N2O(ads) on clean Al(111), coverage 0.91 per nm², reacted: split into N2 (unbound) and O (on Al), 1 N-O bond opened / rev-vdW-DF2 (remark: the same calculation in r2SCAN+rVV10 missed its lab check; other products may be lower) / reactive adsorption energy relative to the gas-phase molecule (negative = exothermic): -4.92 eV
hydroxylated (0001) surface of hexagonal La2O3 with 10.0 OH groups per nm², reaction O-Ta(NMe2)4* + H2O → O-Ta(NMe2)3(OH)* + HNMe2 (co-reactant's ligand exchange; following O-H* + Ta(NMe2)5 → O-Ta(NMe2)4* + HNMe2; the grafted Ta is bonded to one O of the surface), cell cross-section 1.20 nm² parallel to the surface / ωB97M-V//r2SCAN+rVV10 (remark: r2SCAN+rVV10 missed its lab check on barriers; a higher saddle may lie on the way; the barrier may be largely the molecule's release from another site) / energy barrier measured from the adsorbed state: 0.83 eV / saddle-point energy relative to the separated reactants: 0.05 eV / backward barrier from the adsorbed products: 1.02 eV
Si(110) with every top Si atom bearing a single F, etch step F(g) → F (on its neighbour Si), with the surface's Si-Si parted (the first reaction of F• near the Si-Si chain bond of (*Si)(*SiF)2SiF), simulation cell with a 1.25 nm² cross-section parallel to the surface / r2SCAN+rVV10 (remark: this method missed its lab check on barriers; another bond may react more easily; no saddle was found; semilocal DFT tends to lower or remove radicals' barriers) / energy barrier from the start of the reaction path: 0.00 eV
monoclinic (P21/c) HfO2 with Y on 6.25% of the cation sites and Mo on 3.12% of the cation sites, stress-free, one quasi-random Hf29Y2MoO64 cell / r2SCAN+rVV10 / effective number of nearest neighbors of O: 3.4 / average bond length of O: 2.124 Å
InGaZnO4 (amorphous, surface OH: 6.9 nm⁻²), band of the Si-H stretch of SiH3 bonded to O (the 3rd highest in wavenumber of 3 such; one mode per cell) at the reacting site before the step O-SiH3* + H2O → O-SiH2(OH)* + H2 (earlier: SiH3(NiPr2) binds at O-H and loses NiPr2 as HNiPr2), cell covering 1.2 square nanometres / DFT (PBEsol) (remark: not checked against measurements; one small patch, and a learned potential made the glass) / IR intensity per cell with the field normal to the surface: 0.1 km/mol
reaction Rh(acac)(cod)* → Rh(cod)* + acac* on Rh(211) precovered with 11.2 H per nm², 1.78 nm² cell, acac: acetylacetonate, cod: 1,5-cyclooctadiene / harmonic transition-state theory on r2SCAN+rVV10//rev-vdW-DF2 (remark: the same calculation in rev-vdW-DF2 missed its lab check on clean surfaces' barriers; only an estimate, as no saddle converged; the slab's lower magnetic state isn't used; may be too fast, as any rise to the separated fragments isn't counted) / log10 of the forward rate constant in s⁻¹ at 200 °C: 8.0 / log10 of the forward rate constant in s⁻¹ at 300 °C: 9.1 / log10 of the forward rate constant in s⁻¹ at 400 °C: 9.8
clean (0001) surface of ruthenium, gain peak (mostly the antisymmetric deformation of CH3 bonded to C; the lower in wavenumber of 2 such) in the infrared difference spectrum (after less before, reacting groups only, field normal to the surface, 20 cm-1 line width) of the step Cu(acac)2 → Cu(acac)* + acac*, cell covering 1.0 square nanometres / r2SCAN+rVV10 (remark: such values missed their lab check in r2SCAN+rVV10; the product may have lower forms) / harmonic normal-mode frequency: 1446 cm^-1
a-In-Ga-O (cation ratio In:Ga = 1:5), Ga atom (bonded to 4 O; 2.61 Å from the defect) at an O vacancy holding one H (charge -1; as H on metal; the missing O was bonded to 1 In and 2 Ga; nearest metals Ga at 1.7 Å, In at 1.8 Å, Ga at 2.2 Å, Ga at 3.2 Å and Ga at 3.3 Å) / LAK on r2SCAN geometries (remark: such values missed their lab check; a learned potential made the glass; metals trap two of the electrons, and in HSE06 such forms are almost never as stable as charge +1; the sign means little, as η is near 1) / C_Q (e²qQ/h) of ⁷¹Ga: -11.0 MHz
monoclinic HfO2(-111) with a hydroxylated surface: terminal OH 2.3 nm⁻², bridging OH 2.3 nm⁻², H2O 2.3 nm⁻², reaction O-H* + InMe3 → O-InMe2* + CH4 (first ligand exchange), cell cross-section 1.31 nm² parallel to the surface / rev-vdW-DF2//r2SCAN+rVV10 (remark: r2SCAN+rVV10 missed its lab check on barriers) / saddle-point energy relative to the separated reactants: -0.23 eV / backward barrier from the adsorbed products: 1.90 eV
a-In-Ga-O (cation ratio In:Ga = 1:1), Ga atom (bonded to 4 O and 1 H; to 4 O without the defect; 2.00 Å from the defect) at interstitial H (charge -1; as H on metal; nearest metals Ga at 1.7 Å, Ga at 2.0 Å, In at 3.1 Å, In at 3.1 Å and In at 3.3 Å) / r2SCAN meta-GGA (remark: not checked against measurements; a learned potential made the glass; usually not the lowest form at this charge; without the cell's charged background, about 0.2 eV higher per unit of positive charge; with the core hole its sign may differ) / Ga 1s binding energy shift without final-state effects, relative to the Ga average in the defect-free film: 0.11 eV / initial-state chemical shift of the Ga 1s XPS binding energy from the same atom's defect-free value: -0.10 eV
Ir interstitial in a-Zn2SiO4, charge +3, Fermi level at the gap centre, ⟨lowest-energy site⟩ averaged over the simulation cells / DD-PBE0 on r2SCAN geometries (remark: not checked against measurements; a learned potential made the glass) / insertion energy relative to an isolated Ir atom: -4.88 eV
Mn_4/NiAl(110) (clean surface), lowest-energy structure found, unreacted with the surface / r2SCAN+rVV10 (remark: this method missed its lab check) / energy gain per atom on clustering of isolated adatoms (positive if clustering is favorable): 0.08 eV / detachment energy of one atom to an isolated adatom: 0.14 eV / binding energy per atom relative to free atoms (positive = bound): 2.99 eV / fragmentation energy, N → 2 + 2 atoms, both fragments adsorbed: 0.24 eV
wurtzite gallium nitride, P–Ga complex (P_N–Ga_i), spin-polarized, total moment 1 μB at charge state +2 and 0 μB at charge state +1 / r2SCAN meta-GGA (remark: one charge is never the lowest (negative U); such energies were too low in their lab check) / vertical PL energy, conduction band electron captured by the defect at q = +2: 0.25 eV / vertical defect-to-conduction-band transition energy, initial charge +1: 1.82 eV / Eem^vert (h⁺ capture, initial q = +1): 0.54 eV / Franck-Condon photoionization energy for hole release from charge +2: 2.11 eV
4H-silicon carbide, substitutional vanadium impurity at the Si site next to the C self-interstitial, 4H polytype, charge +1, C3v symmetry, local vibrational mode: the only one, mainly a stretch of C-C / PBEsol at r2SCAN's lattice (remark: the ground state's spin is unsure) / mode frequency (harmonic): 1580 cm^-1
gaseous AlCl2(NC4H8), name: dichloro(pyrrolidino)aluminium / binary-encounter-Bethe (BEB) theory on G0W0 levels//ωB97X-D3(BJ) (remark: not checked against measurements) / Maxwellian EII rate coefficient at kT_e = 2 eV: 4.6e-16 m³/s / Maxwellian EII rate coefficient at kT_e = 3 eV: 4.1e-15 m³/s / Maxwellian EII rate coefficient at kT_e = 5 eV: 2.9e-14 m³/s / Maxwellian EII rate coefficient at kT_e = 10 eV: 1.5e-13 m³/s
tetragonal P42/nmc ZrO2 with Ge and Sn substituting 3.12% and 3.12% of the cations, respectively, zero external stress, random alloy modelled by one Zr30GeSnO64 SQS / r2SCAN meta-GGA (remark: not checked against measurements) / pseudocubic short-axis length: 5.087 Å / intermediate edge length of the pseudocubic cell: 5.088 Å / longest pseudocubic axis: 5.238 Å